Computed values

amorphous In-Ga-Zn oxide (In:Ga:Zn = 4:2:3), O atom (bonded to 2 In and 1 Ga at 1.81 to 2.17 Å), defect-free, quenched sample 3; r2SCAN with semicore states (remark: such values missed their lab check; a learned potential made the glass); ¹⁷O quadrupole coupling constant (C_Q) 4.98 MHz
CH3NH2 adsorbed on Si-terminated C49-TiSi2(021) (axes a < c < b); detailed balance with unit sticking on optB88-vdW//rev-vdW-DF2 (remark: the same calculation in rev-vdW-DF2 missed its lab check on binding energies); log10 k_des (s⁻¹) at 200 °C 6.7; log10 k_des (s⁻¹) at 300 °C 8.3; log10 k_des (s⁻¹) at 400 °C 9.4
aqueous oxidation of the Si-H bond of SiH(SiH3)2-H (a cluster model of silicon) by H2O2 with H3O⁺, 3 extra waters included explicitly, relative to the preassociated etchant at 1 M, single-step oxidation path; PBE0-D3(BJ)/SMD//B3LYP-D4 (remark: this method missed its lab check); relative Gibbs energy of the pre-reactive complex (25 °C, separated reactants as zero) 16.9 kJ/mol; transition-state free energy at 25 °C referenced to infinitely separated reactants (Si–O and H–O bonds formed, Si–H and O–O bonds broken, 2 H transferred) 118.4 kJ/mol; product-complex free energy at 25 °C, referenced to the free reactants -391.5 kJ/mol
gas-phase dissociative ionization e⁻ + Rh(NH2)(chd) → Rh(NH2)⁺ + chd + 2 e⁻, chd: 1,3-cyclohexadiene; r2SCAN-D4//ωB97X-D3(BJ) (remark: not checked against measurements); thermodynamic threshold energy at 0 K 10.69 eV
HCN-adsorbed hydroxylated α-Al₂O₃ (0001) surface, 15.3 bridging OH groups/nm², not dissociated, surface concentration 0.73E14 cm-2; r2SCAN+rVV10; E_def(surface) 0.04 eV; E_def(adsorbate) 0.04 eV; ΔE_int of the deformed adsorbate and slab -0.50 eV; Ec^nl contribution to E_ads -0.10 eV; change in zero-point vibrational energy on adsorption 0.03 eV; ω_max of the adsorbate (harmonic) 2984 cm⁻¹
monoclinic HfO2 (space group P21/c), Hg on Hf's site, in its lowest form at each charge; hybrid DFT (HSE06) (remark: the supercell may bias an open shell's anisotropy; not checked against measurements); variation in defect formation energy with Fermi level at the top of the valence band, charge state -1, isotropic volume change of -1.5% 163 meV; change in defect formation energy at -2% biaxial strain in the (001) plane for charge state -1, with the Fermi level at the VBM 364 meV; strain-induced shift in formation energy for charge state q = -1 with EF at the valence band maximum, uniaxial stress along [100], ε = -1% 92 meV; strain-induced shift in formation energy for charge state q = -1 with EF at the valence band maximum, uniaxial stress along [100], ε = +1% -102 meV
gas-phase dissociative ionization e⁻ + Ge(O)Me → GeMe + O⁺ + 2 e⁻; ωB97M-V//ωB97X-D3(BJ) (remark: not checked against measurements); thermodynamic threshold energy at 0 K 18.32 eV
zinc monoxide (ZnO), H-Cu pair (Hᵢ–Cu_Zn), charge 0, Cs symmetry, atom: the defect's H, with 1 O and 1 Cu as neighbours; DFT (r2SCAN); O–H–Cu bond angle 157 °; d(H···O) to the closest acceptor that O–H points towards 2.45 Å; D···A distance (O–H···O, nearest acceptor faced by the bond) 3.28 Å; O-H···O angle to the nearest acceptor that the O-H bond points toward 141 °
Ge (space group Fd-3m), in uniaxial strain normal to (100), lateral lattice held; RPBE; true stress σ at a tensile strain of 36% 13.7 GPa; true stress σ at a tensile strain of 39% 13.5 GPa
interface between SiO₂ and Si(001) in model 3, Si dangling bond (backed by three Si, a model of the Pb1 centre) near the interface, 1.0 Å into the Si from interface 1, total charge 0, reaction: Si• + H2 → Si-H + H; r2SCAN+rVV10 + transition-state theory with a kT/h prefactor (remark: one path at one site in one model; the same calculation in HSE06 missed its lab check); base-10 logarithm of the zero-point-corrected forward rate in s⁻¹ at 125 °C -0.9; base-10 logarithm of the zero-point-corrected forward rate in s⁻¹ at 400 °C 5.0
B-doped Si (Fd-3m, 2.3×10²⁰ cm⁻³, 0.463 at.% substitutional B), neutral dopants in a periodic supercell, undoped r2SCAN lattice parameters, without SOC; TASK on r2SCAN geometries (remark: the same calculation in HSE06 missed its lab check); calculated Δ(EC − EV) of the pristine host with the same density p of jellium-compensated holes 0.005 eV; optical mass of the pristine host at the same hole density with compensating jellium 0.305 mₑ; unscreened intraband plasma energy ħω_p of the undoped host cell charged with an equal number of holes in jellium 1.02 eV
AgMo6Se8 (space group R-3), r2SCAN structure; r2SCAN + spin-orbit coupling; G/A (ballistic) across (0001) 0.191 ×10¹⁵ S/m²; G/A (ballistic) across (10-10) 0.179 ×10¹⁵ S/m²; G/A (ballistic) across (11-20) 0.175 ×10¹⁵ S/m²; G/A (ballistic) across (10-11) 0.179 ×10¹⁵ S/m²
excess Ca atom dissolved in methylated organosilicate (SiCOH), one –CH3 per Si, q = +2, ensemble mean over amorphous models, lowest-energy site in each; DFT (r2SCAN) (remark: this method missed its lab check; the glass is a bond-switching model); nearest-neighbor distance of Ca 2.34 Å
gaseous Zr(NMe2)(OH)2, name: (dimethylamido)dihydroxozirconium; ωB97M-V//ωB97X-D3(BJ); cation relaxation energy (E_relaxed − E_neutral geometry) -0.16 eV
aqueous [Nb(C6H5O7)(OH)3]⁻, distorted octahedral, singlet, ligand bound by 1 alcohol O and 2 carboxyl O, protonated at carboxyl O; ligand, in any protonation state: citrate; ωB97M-V/SMD//B3LYP-D4 with no outer waters; Wiberg bond order from Nb to the ligand's alcohol O 0.81; min. Wiberg BO for Nb–O(carboxyl) 0.38; highest Nb–O(carboxyl) Wiberg bond order 0.42; minimum Nb–OH Wiberg bond order 0.93; maximum Nb–OH Wiberg bond index 0.95
an isolated pair of neutral H and Rb atoms, lowest electronic state found, spin-unrestricted; scalar-relativistic MP2 (remark: less sure, as one determinant describes the pair poorly; unlike r2SCAN's); net number of unpaired electrons at 0.7 Å 0.00